First-principles data

compound  space group  case  functional  remark  result
NdFe4Al8  No. 139  (100) facet, top layer Al, then Al and 4 Fe  DFT (r2SCAN)  -  work function 4.3 eV
TbHo3S6  No. 11  substitutional nitrogen impurity at the sulfur site, 2e position (0.4, 0.25, 0.56), grown under conditions most conducive to this defect  r2SCAN with HSE06 band edges  further charges may be stable  formation energy with Fermi level at valence band top (charge +1) 2.79 eV; formation energy with Fermi level at valence band top (charge 0) 1.99 eV; formation energy with Fermi level at valence band top (charge -1) 2.28 eV
ordered Ba1.5Ca0.5Sn  No. 72  neutral missing calcium atom, Ca-rich conditions  DFT (r2SCAN)  -  formation energy 2.0 eV
Ba6Bi3O  No. 36  (110) facet, top layer Ba, then Bi and Ba  r2SCAN+rVV10  -  tensile surface stress averaged over directions 0.4 N/m